## orthorhombic cesium tetrachloroaluminate(100) surface in Pnma, #62, 11.6 Å thick film
PBEsol results
surface energy: 0.08 J/m2

## orthorhombic RhPtGe<sub>2</sub>(010) surface in Pmn2<sub>1</sub>, #31, 5.5 Å thick film
HSE03 results
remark: doubtful: it includes the strain energy of another functional's geometry
surface energy: 1.95 J/m2

## tetragonal Hf<sub>5</sub>In(110) surface in P4/mmm, #123, 4.4 Å thick film
PET-OMat-S (machine-learned potential) results
surface energy: 1.30 J/m2

## monoclinic CaIrB(110) surface in C2/m, #12, 10.9 Å thick film
r²SCAN results
surface energy: 1.21 J/m2